Calculated properties

## monoclinic MgV2O2F8 (C2/m), atomically thin sheet, N = 3 layers
LDA results
ionization energy: 9.93 eV

## LiFePb2O6, film, in (010) orientation,, around 8 Å in thickness, indices relative to the ordered structure's axes, outermost Pb exchanged for Sn
HSE06 results
ionization energy: 5.83 eV

## AA-stacked graphite (C), atomically thin sheet, N = 2 layers
rMGGAC results
remark: doubtful: the k-points may have missed a band edge, or a crossing of bands
ionization energy: 4.49 eV
experiment: C (graphene, P6/mmm): ionisation energy 4.6 eV (monolayer)

## orthorhombic Pb3Sn2Se5 (Immm), (010) surface plane, film thickness 9.1 Å
HSE06 results
ionization energy: 4.55 eV

## rhombohedral In3Ga2As2Sb3 (R3m), (11-20) surface plane, film thickness 8.8 Å
HSE06 results
ionization energy: 5.04 eV

## LiCaGaN2 (P21/c), (010) surface, 6.9 Å film
PBEsol results
ionization energy: 3.98 eV

## InGa2Sb3 (Cmc21), (110) surface, 8.6 Å film
HSE06 results
ionization energy: 5.06 eV

## Ta2SnO6 (C2/m), (010) surface, 7.7 Å film
LDA results
ionization energy: 6.00 eV

## trigonal CdAt2 (P-3m1), atomically thin sheet, 1 monolayer
HSE06+D3 results
ionization energy: 6.38 eV

## monoclinic Pt2S3Se (Cm), atomically thin sheet, N = 2 layers
r2SCAN-L results
remark: doubtful
ionization energy: 6.02 eV

## InGaN2, film, in (100) orientation,, approximately 8 Å in thickness, {11-20}-oriented in the parent hexagonal frame, scandium in place of the outermost indium
r2SCAN results
ionization energy: 4.61 eV

## cubic Ca2Sn (Fm-3m), (111) surface plane, film thickness 8.6 Å
PBEsol+D3(BJ) results
ionization energy: 2.25 eV

## monoclinic PbSnS2 (P21/c), atomically thin sheet, 1 monolayer
LDA results
ionization energy: 4.82 eV

## CsSnS3 (P-1), (110) surface, 14.4 Å film
r2SCAN results
ionization energy: 5.43 eV

## orthorhombic HfSbTe (Immm), (100) surface plane, film thickness 3.8 Å
HSE06 results
ionization energy: 4.57 eV

## orthorhombic HfTi2SiO8 (Cmm2), (010) surface plane, film thickness 9.7 Å
HISS+SOC results
ionization energy: 8.63 eV

## orthorhombic Rb2TlBr3 (Immm), (010) surface plane, film thickness 10.1 Å
TM results
ionization energy: 5.55 eV

## monoclinic CuBiO2 (C2/m), (010) surface plane, film thickness 3.6 Å
r2SCAN+D3(BJ) results
ionization energy: 4.85 eV

## PbTe2 (Pnnm), (001) surface, 4.7 Å film
HSE06 results
ionization energy: 5.02 eV

## trigonal Cd3S2Te (P3m1), (11-20) surface plane, film thickness 10.7 Å
r2SCAN results
ionization energy: 5.67 eV

## Hf3TiS4Se4, atomically thin sheet
HSE06 results
ionization energy: 6.28 eV

## PbSnSTe (Cm), (010) surface, 10.7 Å film
r2SCAN+rVV10 results
ionization energy: 4.54 eV

## rhombohedral GeP (R3m), atomically thin sheet, N = 2 layers
HSE06+D3(BJ) results
remark: doubtful
ionization energy: 5.61 eV

## trigonal HfZr2S6 (P-31m), atomically thin sheet, 1 monolayer
r2SCAN+D3(BJ) results
ionization energy: 6.75 eV

## YTaO4 (I41md), (110) surface, 7.3 Å film
r2SCAN results
ionization energy: 7.35 eV

## BaMgF4, film, in (010) orientation,, thickness ≈ 7 Å, Cl substituted for the outermost F
r2SCAN results
ionization energy: 6.40 eV

## monoclinic RhGaSe3 (P21/m), atomically thin sheet, N = 3 layers
TASK results
ionization energy: 5.63 eV

## tetragonal Rh2MoO6 (P42/mnm), (001) surface plane, film thickness 4.5 Å
HSE06 results
ionization energy: 5.55 eV

## monoclinic BiSbSe2Te (P21/m), atomically thin sheet, 1 monolayer
r2SCAN+D3(BJ) results
ionization energy: 5.85 eV

## trigonal Hf2ZrS3Se3 (P31m), atomically thin sheet, N = 3 layers
rev-vdW-DF2 results
remark: doubtful
ionization energy: 5.92 eV

## WTe2, S-for-Te substitution in a sheet, substituted fraction x = 1/24
HLE17 results
remark: doubtful
ionization energy: 5.92 eV

## orthorhombic FeGeOSe (Pca21), atomically thin sheet, 1 monolayer
r2SCAN+rVV10 results
remark: not the ground state
ionization energy: 4.65 eV